Crystal & Symmetry & Case & Method & Remark & E_vac − EF [eV] \\
\hline
rhombohedral MnFe3Co3(11-20) & R3m & d_slab = 4.9 Å & r2SCAN meta-GGA & doubtful & 4.12 \\
NiAuIn2 & - & (11-20)-oriented slab, thickness of about 8 Å, with substitution of the outermost In by Ag & MGGAC & - & 4.45 \\
orthorhombic TaVB3(001) & Cmcm & d_slab = 9.1 Å & DFT (PBEsol) & - & 4.67 \\
tetragonal Ti3Mo2Zn(101) & P4/mmm & d_slab = 12.0 Å & HSE06 hybrid DFT & - & 3.34 \\
hexagonal PtCu3(0001) & P63/mmc & d_slab = 6.3 Å & BLYP & doubtful & 4.85 \\
NbW8 & - & (100)-oriented slab, thickness of about 10 Å, with substitution of the outermost W by Ta & HSE06 hybrid DFT & - & 4.26 \\
stannite Cu2HgGeS4(100) & I-42m & d_slab = 8.2 Å & DFT (PBEsol) & - & 5.70 \\
monoclinic Nb2WS4Se2 & Cm & two-dimensional structure, 2L & rVV10 & doubtful & 6.05 \\